DFT results

Within GW (G₀W₀@LDA), Rb2BrCl (space group P4/mmm) (on the lattice of Cs2BrCl) is found to have a theoretical band gap of 6.5 eV.
trigonal Te (space group P3_121) ((10-10) in-plane biaxial strain of +1.5%, no out-of-plane cell relaxation) was studied in GGA-PBE, where its lowest optical phonon at the zone centre (negative if imaginary) equals 77.91 cm⁻¹.
Within GGA-PBEsol, cubic CoFe2O4 (space group Fd-3m) (at 20 gigapascals) is found to have a magnetic moment of 0.7 μB per atom. Measurements on CoFe2O4 (inverse spinel, Fd-3m) at ambient pressure find a saturation moment per atom of 0.529 μB (extrapolated to 0 K).
Within DFT-LDA, tetragonal ordered Hf0.5Zr0.5O2 (space group I4_1/a) is found to have an energy relative to the I-4m2 structure of -48.28 meV/atom.